Calculated properties

AlB₃P₂As₂ (P3m1, #156), neutral As vacancy (VAs) (4-fold site), 32 atoms per supercell | PBEsol+D3(BJ) | near-Fermi-level density of states (DOS, window half-width ≈ 0.4 eV) 0.169 states/eV per atom
Sn₂Pt₃S₃Se₇ (P3m1, #156), Cr-on-Sn substitution (CrSn) (next to 6 Se), 1 in every 6 substituted | r2SCAN+rVV10 | near-Fermi-level density of states (DOS, window half-width ≈ 0.4 eV) 0.169 states/eV per atom | spin polarisation near the Fermi level 9.09 % | net spin magnetization integrated over the cell 2.89 μB | maximum site-projected spin moment 3.059 μB
Ge₃Si₇C₂ (P3m1, #156), neutral C antisite on the Si site (CSi) (site 1 of 7), 48 atoms per supercell | r²SCAN | near-Fermi-level density of states (DOS, window half-width ≈ 0.4 eV) 0.084 states/eV per atom
InSnAu₄Sb₂Bi₄ (Pm, #6) | PBEsol | near-Fermi-level density of states (DOS, window half-width ≈ 0.4 eV) 0.375 states/eV per atom | highest Γ-point phonon frequency of the simulation cell 131.2 1/cm | mixing energy relative to InAu₂SbBi₂ and SnAu₂SbBi₂ in the R3m structure 0.977 meV/atom
In₂PSb (P-3m1, #164) | r2SCAN+SOC | near-Fermi-level density of states (DOS, window half-width ≈ 0.4 eV) 0.397 states/eV per atom
TiV7 (R-3m) | AM05 | near-Fermi-level density of states (DOS, window half-width ≈ 0.4 eV) 1.701 states/eV per atom
MgZr3Ti2 (P4/mmm), Ag substituting for Mg, 1 in 4 | HSE06 | near-Fermi-level density of states (DOS, window half-width ≈ 0.4 eV) 0.845 states/eV per atom
La₄AuAg₂In (R-3m, #166) | r²SCAN | near-Fermi-level density of states (DOS, window half-width ≈ 0.4 eV) 0.868 states/eV per atom
AlB₂ (P6/mmm, #191), Ir-on-Al substitution (IrAl), 1 in every 24 substituted | HSE06 | near-Fermi-level density of states (DOS, window half-width ≈ 0.4 eV) 0.117 states/eV per atom
BaSi₂ (C2/m, #12), Ge-on-Si substitution (GeSi) (site 2 of 2), 1 in every 16 substituted | LDA (remark: doubtful: the average over energy may be far from the value at the Fermi level itself, and can even change the other way) | near-Fermi-level density of states (DOS, window half-width ≈ 0.4 eV) 0.423 states/eV per atom
Sn₃Si₁₁C₂ (P3m1, #156), P-on-Si substitution (PSi) (site 10 of 11), with 2.27% phosphorus | PBEsol (remark: doubtful: the cells may differ in a second way, such as a distortion that only some of them made, so their differences needn't come from the stated change) | near-Fermi-level density of states (DOS, window half-width ≈ 0.4 eV) 0.175 states/eV per atom
Ru₄Zn₂GaGe (P4/mmm, #123), neutral Ga vacancy (VGa), 32 atoms per supercell | HSE06 | near-Fermi-level density of states (DOS, window half-width ≈ 0.4 eV) 0.854 states/eV per atom
Ta₁₀IrPd (P-1, #2) | r2SCAN+SOC | near-Fermi-level density of states (DOS, window half-width ≈ 0.4 eV) 0.658 states/eV per atom | mixing energy relative to Ta₅Pd and Ta₅Ir in the C2/m structure -2.949 meV/atom
Ru₉Ir₅ (P3m1, #156) | vdW-DF-C09 | near-Fermi-level density of states (DOS, window half-width ≈ 0.4 eV) 0.890 states/eV per atom
Au₈Cu₃ (C2/m, #12), neutral Au vacancy (VAu) (site 4 of 4), 33 atoms per supercell | PBEsol | near-Fermi-level density of states (DOS, window half-width ≈ 0.4 eV) 0.301 states/eV per atom
SrMgAu5 (I-4m2), Cd substituting for Mg, 1 in 4 | PBEsol | near-Fermi-level density of states (DOS, window half-width ≈ 0.4 eV) 0.342 states/eV per atom
Sb₃TeSe (P2/m, #10) | PBEsol | near-Fermi-level density of states (DOS, window half-width ≈ 0.4 eV) 0.478 states/eV per atom
Pd₁₅AuSn₄ (P4/mmm, #123), neutral Pd antisite on the Sn site (PdSn) (site 2 of 2), 40 atoms per supercell | r2SCAN+SOC | near-Fermi-level density of states (DOS, window half-width ≈ 0.4 eV) 0.735 states/eV per atom
SrMg₂Zn₂Ge₂ (R-3m, #166), Sb-on-Ge substitution (SbGe), 1 in every 8 substituted | PBEsol | near-Fermi-level density of states (DOS, window half-width ≈ 0.4 eV) 0.283 states/eV per atom
V₄W₅ (I4/mmm, #139), Ti-on-vanadium substitution (Ti_V), with 12.5% titanium | PBEsol | near-Fermi-level density of states (DOS, window half-width ≈ 0.4 eV) 0.836 states/eV per atom
YScAgIn (F-43m, #216), neutral Ag antisite on the In site (AgIn), 32 atoms per supercell | PBEsol | near-Fermi-level density of states (DOS, window half-width ≈ 0.4 eV) 0.922 states/eV per atom
La₂Ir₄RhGe₃ (C222, #21), Pt-on-Ir substitution (PtIr) (site 1 of 3), 1 in every 12 substituted | r2SCAN-L | near-Fermi-level density of states (DOS, window half-width ≈ 0.4 eV) 0.607 states/eV per atom
Au₂Cu₃AgIn₈ (P1, #1) | r2SCAN+D3(BJ)-ATM | near-Fermi-level density of states (DOS, window half-width ≈ 0.4 eV) 0.350 states/eV per atom
GaBPSb (Cm, #8), Sn-on-Sb substitution (SnSb) (site 3 of 3), 1 in every 6 substituted | PBEsol | near-Fermi-level density of states (DOS, window half-width ≈ 0.4 eV) 0.102 states/eV per atom
Zr₃MoSi₂ (Pmc2₁, #26), neutral Zr vacancy (VZr) (site 3 of 3), 24 atoms per supercell | v2-sregTM | near-Fermi-level density of states (DOS, window half-width ≈ 0.4 eV) 0.797 states/eV per atom
Zr5AlSn3 (P63/mcm), B substituting for Al, 1 in 4 | PBEsol | near-Fermi-level density of states (DOS, window half-width ≈ 0.4 eV) 0.652 states/eV per atom
Sr₄Zn (I4/mmm, #139) | HSE06 | near-Fermi-level density of states (DOS, window half-width ≈ 0.4 eV) 0.908 states/eV per atom | Voigt–Reuss–Hill shear modulus 9.10 GPa | Young's modulus (Voigt–Reuss–Hill average) 22.65 GPa | elastic constant C11 30.47 GPa | elastic constant C12 4.13 GPa | elastic constant C13 9.62 GPa
ScCoAl₅ (P4/mmm, #123) | r²SCAN | near-Fermi-level density of states (DOS, window half-width ≈ 0.4 eV) 0.308 states/eV per atom
beta-ZrSi (Cmcm) | r2SCAN+SOC | near-Fermi-level density of states (DOS, window half-width ≈ 0.4 eV) 0.319 states/eV per atom
Ba₂RhIr₃Sn₄ (P-4m2, #115), neutral Ba vacancy (VBa), 30 atoms per supercell | PBEsol | near-Fermi-level density of states (DOS, window half-width ≈ 0.4 eV) 0.595 states/eV per atom
AgCu₇ (Cmmm, #65) | LDA | near-Fermi-level density of states (DOS, window half-width ≈ 0.4 eV) 0.288 states/eV per atom
Mg6ZnIn2 (P-62m) | r²SCAN | near-Fermi-level density of states (DOS, window half-width ≈ 0.4 eV) 0.368 states/eV per atom